Within r2SCAN+rVV10, rhombohedral LiYS2 (lithium yttrium sulfide) (R-3m, #166) is found to have a share of the positive part of the expansion at 300 K that modes with a negative Grüneisen parameter cancel, by r2SCAN of 0.00 %.